DFT results

Crystal, Symmetry, System, Method, Remark, Result
Pd₂NpSi₂, "I4/mmm, No. 139", "(101) slab, terminated by half a plane of Np over Pd", DFT (r2SCAN), -, scalar surface stress ½ Tr f (positive if tensile) 0.8 N/m
MgO, Fm-3m, Ti on Mg's site next to a vacancy of O, hybrid DFT (HSE06), Ti_Mg–v_O(+4) may not be converged, "binding energy of the complex (Ti(Mg)•• + v(O)•• ⇌ (Ti(Mg)-v(O))••••, positive if bound) -1.92 eV"
V₅Se₄, "C2/m, No. 12", dilute Te impurity, DFT (r2SCAN), it replaces Se, enthalpy of solution at saturation 0.05 eV; volume change 6.0 Å³ per solute atom
SrBON, "P2₁/c, No. 14", "(102̄) slab, terminated by O over B", DFT (r2SCAN), -, offset of occupied surface levels above the VB edge 0.38 eV; depth of empty surface states below the conduction band minimum 0.84 eV; scalar surface stress ½ Tr f (positive if tensile) 0.2 N/m
In₅La₃, "Cmcm, No. 63", "(111) slab, terminated by In over In and La", DFT (r2SCAN), -, scalar surface stress ½ Tr f (positive if tensile) 0.5 N/m
FeCa₄N₄, "Ibca, No. 73", "(001) slab, terminated by N over 2 Ca, from the bulk band edges", hybrid DFT (HSE06), -, ionization energy 4.28 eV
wolframite-type TaGaO₄, "P2/c, No. 13", vanadium replacing tantalum, hybrid DFT (HSE06), further charges may be stable, transition level (2+/4+) above E_v 0.61 eV; transition level (2+/4+) below E_c 4.57 eV; transition level (0/2+) above E_v 0.94 eV; transition level (0/2+) below E_c 4.24 eV; acceptor ionization energy (−/0) 2.65 eV; acceptor level (−/0) below E_c 2.54 eV
anatase TiO₂, "I4₁/amd, No. 141", nearest-neighbor N(O)–N(O) pair, hybrid DFT (HSE06), N_O–N_O(+8) has rearranged away from the named sites; N_O–N_O(+8) may not be converged; the host may rearrange around N_O(+7); N_O(+7) may not be converged; a level of N_O–N_O may be missing, "binding energy of the complex (Fermi level at the host's own trapped hole's level, positive if bound) -7.09 eV"